Ta2Ni9Ir (#2) by DFT (r2SCAN) -> formation energy -0.16 eV per atom
Rb3NbF7 (#8) by DFT (r2SCAN) -> formation energy -3.18 eV per atom
Rb2BaMgBr6 (#14) by r²SCAN+rVV10 -> formation energy -2.04 eV per atom
LaY5Ag4 (P4/mmm) by DFT (r2SCAN) -> formation energy -0.24 eV per atom